Simulation summary

reaction Ru(C6H6)(tmm)* + O* → Ru(cyclo[CCHCHCHCHCH])(tmm)* + OH* on Ru(0001) precovered with 10.1 O per nm², 1.59 nm² cell, tmm: trimethylenemethane / optB88-vdW//rev-vdW-DF2 (remark: the same calculation in rev-vdW-DF2 missed its lab check on clean surfaces' barriers; only an estimate, as no saddle converged) / activation energy relative to the separately adsorbed reactants: 1.24 eV
α-cristobalite SiO2(101) with 4.9 single silanols per nm², reaction O-SiH(NMe2)2* + NH3 → O-Si(NH2)(NMe2)2* + H2 (co-reactant's ligand exchange; following O-H* + SiH(NMe2)3 → O-SiH(NMe2)2* + HNMe2; the grafted Si is bonded to one O of the surface), 1.63 nm² cell / RPBE//r²SCAN+rVV10 (remark: not checked against measurements; includes a rearrangement after desorption) / desorption energy of the gas-phase product: -0.84 eV
α-AlF3(01-12) with one added AlF3 unit, ligand transfer F* + CCl4 → Cl* + CFCl3, which hands Cl to the added Al atom (originally bonded to 5 F), 1.92 nm² cell / r²SCAN+rVV10 / net Bader charge on the reacting Al atom at the saddle point: 2.62 e / net Bader charge on the reacting F atom at the saddle point: -0.86 e / net Bader charge on the reacting C atom at the saddle point: 0.50 e / net Bader charge on the reacting Cl atom at the saddle point: -0.48 e
monoclinic hafnium oxide, (W_Hf–La_Hf) defect complex, charge +2, spin 1/2, about C1 symmetry, nucleus: Hf with 7 O at 2.01 to 2.24 Å, 2.22 Å from the atom with the most spin / DFT-HSE06 (remark: the isotropic part lacks core polarization) / isotropic hyperfine coupling constant of ¹⁷⁷Hf: -8.47 MHz / dipolar ¹⁷⁷Hf hyperfine coupling constant T (A∥ = a_iso + 2T): -0.43 MHz
homogeneous gas reaction HfCl4 + GeH3 → HfCl3 + GeH3Cl (abstraction route) / ωB97X-D3(BJ) / Hirshfeld partial charge on the Hf atom of the first product: 0.57 e / interatomic distance R(Ge-Cl) of the newly created bond in the second product: 2.15 angstrom / Mayer bond order of the new Ge-Cl bond in the second product: 1.01 / Hirshfeld (stockholder) charge on the second product's Ge atom: 0.33 e
amorphous MoN with one added B atom, optimized from starting points in the largest free-volume pockets, avg. over sites / DFT-r2SCAN (remark: a learned potential made the glass) / B Bader charge at the local minimum: 1.69 e / Bader atomic volume of B in the relaxed resting position: 3.5 Å3 / on-site magnetic moment of boron in its relaxed configuration: 0 Bohr magnetons / shortest interatomic distance from B after relaxation: 1.48 angstrom
a-InGaZnO (In:Ga:Zn = 1:2:1), O atom (bonded to 1 In, 2 Ga and 1 Zn; 2.98 Å from the defect) at interstitial H (charge -1; as H on metal; nearest metals Ga at 1.5 Å, Zn at 2.3 Å, Ga at 3.1 Å, Ga at 3.2 Å and Ga at 3.2 Å) / LAK on r²SCAN geometries (remark: such values missed their lab check; a learned potential made the glass; usually not the lowest form at this charge) / ¹⁷O NMR quadrupolar coupling parameter C_Q: 2.40 MHz
molybdenum disilicide (MoSi2) (space group I4/mmm), decohesion at a (001) layer of niobium atoms substituting for molybdenum, C11b structure, 2.44 Nb per nm² or 1 per 4 primitive cells of the plane, charge-neutral cell, cleaved between atomic planes 1.33 Å apart, Si-terminated on both sides / DFT-r2SCAN (remark: not checked against measurements) / change in unrelaxed cleavage energy per Nb atom with respect to the pristine crystal: -0.12 eV / σ_max of the rigid traction–separation curve: 34.6 GPa / relative change in maximum cleavage stress compared with the pristine crystal: -2.1 %
nickel monosilicide (NiSi) (space group Pnma), point defect Sb_i / optB86b-vdW on r²SCAN geometries (remark: not checked against measurements; it pushes an atom of Si off its site) / dissolution energy of Sb, referenced to bulk Sb: 4.57 eV
the product complex of the gas-phase reaction Mo(N(CH3)2)4 + Si(NH2)4 → Mo(NHSi(NH2)3)(N(CH3)2)3 + HN(CH3)2, singlet; second reactant: a molecular model of an amino group; surface modeled: silicon nitride / ωB97X-D3(BJ) / d(H–N) for the bond formed by the reaction: 1.02 angstrom / MBO(H–N) for the bond formed during the reaction: 0.91
the reaction Al(C2H5)(hfac)* → Al(hfac)* + C2H5* on Al/Cu-terminated η2-CuAl(001) (axes b < c < a), hfac: hexafluoroacetylacetonate / harmonic transition-state theory on rev-vdW-DF2 (remark: this method missed its lab check on barriers) / log10 of the forward rate coefficient in s⁻¹ at 200 °C: -4.0 / log10 of the forward rate coefficient in s⁻¹ at 300 °C: -1.1 / log10 of the forward rate coefficient in s⁻¹ at 400 °C: 0.9 / log10 of the backward rate constant in site⁻¹ s⁻¹ at 300 °C and unit coverages: 3.3
hydroxylated hexagonal La2O3(0001), with 10.0 OH per nm², reaction O-Zr(C5H5)(NMe2)2* + H2O → O-Zr(C5H5)(NMe2)(OH)* + HNMe2 (co-reactant's ligand exchange; following O-H* + ZrCp(NMe2)3 → O-Zr(C5H5)(NMe2)2* + HNMe2; the grafted Zr is bonded to one O and one OH of the surface), 1.20 nm² cell / ωB97M-V//r²SCAN+rVV10 (remark: not checked against measurements) / binding energy before reaction (negative if bound): -0.78 eV / energy change on going from the separated reactants to the separated products: -0.93 eV / energy change from separated reactants to products still adsorbed on the surface: -1.14 eV / desorption energy of the gaseous product: 0.22 eV